Simulation summary

| Formula | Space group | Functional | Result |
|---|---|---|---|
| Ag2AlCuTe4 | I-4 | r²SCAN+rVV10 | average interband ε₂ between 800 and 2500 nm 13 |
| InPSr4 | C2/c | r²SCAN | C44 10.5 GPa; C55 16.8 GPa; C66 8.7 GPa; C15 9.9 GPa; C25 1.0 GPa; C35 0.1 GPa |